r2SCAN+D3(BJ) run on In3Ga2As4P (space group Cm) finished: heat of formation = -0.4 eV atom⁻¹
BEEF-vdW run on gold silver fluoride AuAgF6 (space group R-3, #148) (remark: doubtful: it relaxed to a cell whose proportions differ from the given one's by over 8%) finished: lowest zone-center optical phonon frequency (negative if imaginary) = 72.69 1/cm
HSE06 run on hexagonal Mn3Ge (space group P63/mmc), -1.5% uniaxial strain along [0001] finished: V/N = 16 Å^3/atom
PBEsol run on MgC2 (space group P42/mnm), +1.6% biaxial strain in the (110) plane (remark: without LO-TO splitting) finished: maximum zone-center phonon frequency (no LO-TO splitting) = 1954 1/cm
mBEEF run on rubidium sodium iodide Rb3Na2I5 (space group Immm, #71) finished: V/N = 43 Å^3/atom
LDA run on Ta-Au compound TaAu2 (space group I4/mmm, #139) finished: heat of formation = 0.0 eV atom⁻¹
MACE-MPA-0+D3(BJ) (machine-learned potential) run on solid hydrogen peroxide (HO), at a pressure of 2 GPa (remark: without LO-TO splitting) finished: maximum zone-center phonon frequency (no LO-TO splitting) = 3074 1/cm
PBEsol run on scandium indium nitride Sc4InN5 (space group Immm, #71) finished: cell parameter a = 3.193 Å, lattice constant b = 4.505 Å, lattice parameter c = 15.89 Å, D_calc = 5.296 g/cm^3, average nearest-neighbor distance = 2.219 Å
PBEsol run on gallium aluminum antimonide GaAl6Sb7 (space group I-4m2, #119) finished: bulk elastic modulus = 54 GPa
AK13 run on Sr4Sn2TeSe5 (space group C2/m) finished: electron effective mass = 0.54 m₀
LDA run on corundum-type V2O3 (space group R-3c), +2.4% uniaxial strain along [0001] finished: DOS within ~0.2 eV of EF = 0.630 states/eV per atom, spin polarization around the Fermi energy = 53.10 %, maximum local spin moment = 1.269 Bohr magnetons; vs expt.: unstrained V2O3 (R-3c): ordered moment 1.2 μB (for V)
PBEsol run on Hf-Lu-Au compound HfLu2Au (space group P4/mmm, #123) finished: V/N = 22 Å^3/atom
r²SCAN run on Co-Ni-Ir compound Co9Ni2Ir (space group P-62m, #189) finished: net magnetization = 1.5 μ_B/atom
PBEsol run on Ta-Pt compound TaPt (space group P4/mmm, #123) (remark: without LO-TO splitting) finished: maximum zone-center phonon frequency (no LO-TO splitting) = 163 1/cm
r²SCAN run on gold aluminum gallium sulfide Au2AlGaS4 (space group I-4, #82), in the Ag2AlGaS4 lattice finished: average nearest-neighbor distance = 2.346 Å, avg. NN distance at the Au site (4 neighbors) = 2.540 Å
EAM (force field) run on Au-Ag compound AuAg5 (space group P4/mmm, #123) finished: V/N = 17 Å^3/atom